Formula; Symmetry; System; Functional; Remark; Result
Sc3Ni2In4; P-6; neutral Ni vacancy (9-fold site), 27-atom cell; PBEsol; -; density of electronic states g(E) within roughly 0.4 eV on either side of the Fermi level 0.499 states/eV per atom
MnCo10Ni; Pmm2, orthorhombic; -; r²SCAN; -; "density of electronic states g(E) within roughly 0.4 eV on either side of the Fermi level 0.831 states/eV per atom; near-EF spin polarization -62.83 %; max. atomic spin moment ms 3.025 μB"
Sr2Pd4CuSn3; P-4m2, tetragonal; Pd-site In (site 1 of 3), 1 out of 16; r²SCAN; -; density of electronic states g(E) within roughly 0.4 eV on either side of the Fermi level 0.477 states/eV per atom
Ca5Au2Sn; Fmmm, orthorhombic; -; HSE06; -; density of electronic states g(E) within roughly 0.4 eV on either side of the Fermi level 0.483 states/eV per atom
La4GePTe2; P2/m, monoclinic; neutral vacancy on the La sublattice (next to 1 Ge, 2 P and 3 Te), supercell of 32 atoms; PBEsol; -; density of electronic states g(E) within roughly 0.4 eV on either side of the Fermi level 0.290 states/eV per atom
Ni2Si; P-62m, hexagonal; Si-site As (11-fold site), 1 out of 9; r²SCAN; doubtful: the average over energy may be far from the value at the Fermi level itself, and can even change the other way; density of electronic states g(E) within roughly 0.4 eV on either side of the Fermi level 0.313 states/eV per atom
PdNb2Se2S4; C2/m, monoclinic; -; r2SCAN+D3(BJ); -; "density of electronic states g(E) within roughly 0.4 eV on either side of the Fermi level 0.158 states/eV per atom; enthalpy of mixing ΔH_mix from the C2/m end members PdNb2S6 and PdNb2Se6 -9.315 meV atom⁻¹"
YIr3AlB; P63/mmc, hexagonal; -; WC; -; density of electronic states g(E) within roughly 0.4 eV on either side of the Fermi level 0.465 states/eV per atom
La5Ga2Sn; I4/mcm, tetragonal; -; BEEF-vdW; -; density of electronic states g(E) within roughly 0.4 eV on either side of the Fermi level 1.208 states/eV per atom
Y5SiSe4; I4/m, tetragonal; neutral vacancy on the Se sublattice, supercell of 30 atoms; PBEsol; -; density of electronic states g(E) within roughly 0.4 eV on either side of the Fermi level 0.413 states/eV per atom
Co6PdNi; P3m1, trigonal; Co-site Cu (site 5 of 6), 16.7% Cu-doped; r²SCAN; -; "density of electronic states g(E) within roughly 0.4 eV on either side of the Fermi level 0.790 states/eV per atom; near-EF spin polarization -63.94 %; net spin magnetisation per cell 10.23 μB; max. atomic spin moment ms 2.058 μB"
Cr23C6; Fm-3m; Fe substituting for Cr (12-fold site), 1 in 23; PBEsol; -; density of electronic states g(E) within roughly 0.4 eV on either side of the Fermi level 0.829 states/eV per atom
Au4AgIn3Bi2; P3m1; Sn substituting for Bi (11-fold site), 1 in 6; PBEsol; -; density of electronic states g(E) within roughly 0.4 eV on either side of the Fermi level 0.380 states/eV per atom
Ir2Co; C2/m, monoclinic; -; PBEsol; -; "density of electronic states g(E) within roughly 0.4 eV on either side of the Fermi level 1.216 states/eV per atom; near-EF spin polarization -3.44 %; max. atomic spin moment ms 1.414 μB"
TiMnCo4; F-43m, cubic; -; BLYP; -; "density of electronic states g(E) within roughly 0.4 eV on either side of the Fermi level 1.192 states/eV per atom; near-EF spin polarization -38.28 %; max. atomic spin moment ms 3.299 μB"
La2Sr2Zn; Fmmm; -; vdW-DF-cx; -; density of electronic states g(E) within roughly 0.4 eV on either side of the Fermi level 1.281 states/eV per atom
YNi2GeP; I4mm, tetragonal; neutral vacancy on the Ge sublattice, supercell of 25 atoms; r²SCAN; -; density of electronic states g(E) within roughly 0.4 eV on either side of the Fermi level 0.584 states/eV per atom
YMnRuC2; I-4m2; neutral Mn vacancy, 25-atom cell; HSE12; -; "density of electronic states g(E) within roughly 0.4 eV on either side of the Fermi level 0.269 states/eV per atom; near-EF spin polarization 29.12 %; net spin magnetisation per cell 6.969 μB; max. atomic spin moment ms 2.491 μB"
HfNbCoGe2; C2/m, monoclinic; -; r²SCAN; -; density of electronic states g(E) within roughly 0.4 eV on either side of the Fermi level 0.516 states/eV per atom
Fe5Co6Ge; Immm, orthorhombic; -; r²SCAN; -; "density of electronic states g(E) within roughly 0.4 eV on either side of the Fermi level 0.371 states/eV per atom; near-EF spin polarization -24.14 %; max. atomic spin moment ms 3.150 μB"
Sc2C; P-3m1, trigonal; C-site Ge, 25% Ge-doped; LDA; -; density of electronic states g(E) within roughly 0.4 eV on either side of the Fermi level 0.974 states/eV per atom
MnPd4Cu3; P4/mmm; -; PBEsol; not the ground state; "density of electronic states g(E) within roughly 0.4 eV on either side of the Fermi level 0.498 states/eV per atom; near-EF spin polarization 13.28 %; max. atomic spin moment ms 3.873 μB"
HfZr5Al6; Imm2, orthorhombic; two dopants in close proximity; HISS; -; density of electronic states g(E) within roughly 0.4 eV on either side of the Fermi level 0.478 states/eV per atom
IrPtNi4Al6; P1, triclinic; Al-site Ge (site 4 of 6), 1 out of 18; LDA; -; density of electronic states g(E) within roughly 0.4 eV on either side of the Fermi level 0.378 states/eV per atom
CsCl-type RuSi; Pm-3m, cubic; Ru-site Pb, 1 out of 16; r2SCAN+SOC; -; density of electronic states g(E) within roughly 0.4 eV on either side of the Fermi level 0.299 states/eV per atom
Ta2Co; I4/mcm, tetragonal; Ta-site Bi, 1 out of 16; HSEsol; -; density of electronic states g(E) within roughly 0.4 eV on either side of the Fermi level 0.626 states/eV per atom
SrRh6As4; P-6m2, hexagonal; neutral interstitial C, supercell of 33 atoms; r²SCAN; -; density of electronic states g(E) within roughly 0.4 eV on either side of the Fermi level 0.463 states/eV per atom
BaCaMgZn; F-43m, cubic; neutral antisite Mg on the Ca sublattice, supercell of 32 atoms; HISS; -; density of electronic states g(E) within roughly 0.4 eV on either side of the Fermi level 0.727 states/eV per atom
Rh3BSn; I4/mcm, tetragonal; Sn-site Sb, 1 out of 6; optB88-vdW; -; density of electronic states g(E) within roughly 0.4 eV on either side of the Fermi level 0.498 states/eV per atom
La2FeIr3P4; P-4m2; Ru substituting for Fe, 1 in 4; vdW-DF3-opt2; -; density of electronic states g(E) within roughly 0.4 eV on either side of the Fermi level 0.508 states/eV per atom
Ti2As; P31m, trigonal; Ti-site Nb (12-fold site), 1 out of 18; HSE06; -; density of electronic states g(E) within roughly 0.4 eV on either side of the Fermi level 0.628 states/eV per atom
LaRuNiGa2; P4/nmm, tetragonal; neutral vacancy on the Ga sublattice (4-fold site), supercell of 30 atoms; HSE06; -; density of electronic states g(E) within roughly 0.4 eV on either side of the Fermi level 0.455 states/eV per atom